Computed values

Q: What does HSE06@PBE give for magnesite (MgCO3) (space group R-3c) (+3% biaxial strain in the (0001) plane, other dimensions held)?
A: The calculated minimum vertical band gap is 7.562 eV.

Q: What does SevenNet-0 (machine-learned potential) give for Al2 La1 Lu1 O6 (space group Pmma, #51)?
A: The volume per atom is 10.6 Å3/atom.